| Crystal | Symmetry | Case | Theory | Remark | Result |
|---|---|---|---|---|---|
| orthorhombic FePt₂Mn | Pmmm, no. 47 | - | r2SCAN | not the ground state; without LO-TO splitting | highest optical phonon frequency at Γ 261 cm-1 |
| tetragonal Cd₃HgS₃Se | P4/mmm, no. 123 | - | WC | - | optical reflectivity at a wavelength of 589 nm 34.12 %; RI at 589 nm 3.727; RI at 193 nm 1.208; extinction coefficient k at 193 nm 1.739 |
| monoclinic MgGe₂I₆ | C2/m, no. 12 | - | LDA | doubtful: it includes the strain energy of another functional's geometry | enthalpy of formation -0.9 eV/atom |
| tetragonal Mn₂Ir₂Co₂GaSi | P-4m2, no. 115 | +0.75% biaxial strain in the (001) plane | HSE06 | - | calculated band gap 0.0 eV |
| Hf₂CS MAX phase | - | - | SCAN | - | density of states within about 0.2 eV of the Fermi energy 0.169 states/eV per atom |
| rhombohedral MnNi₂Al₄ | R-3m, no. 166 | - | LDA | - | density of states within about 0.2 eV of the Fermi energy 0.687 states/eV per atom; spin polarization P close to the Fermi level -65.91 %; max. atomic spin moment ms 1.651 Bohr magnetons; MAE per atom (> 0 for easy axis) -0.012 meV atom⁻¹; magnetocrystalline anisotropy constant K (K > 0 for an easy axis) -0.146 MJ/m³; element-resolved orbital moment for the most magnetic element 0.036 Bohr magnetons |
| BaTa2As2O11 | R-3m | +4.5% shear strain between [1-100] and [11-20] | PBEsol | - | total energy per atom referenced to zero strain 5.246 meV atom⁻¹; shear stress 2.419 GPa |
| monoclinic NiAl₂Se₄ | C2/m, no. 12 | - | BEEF-vdW | not the ground state; doubtful | average volume per atom 20 Å3/atom |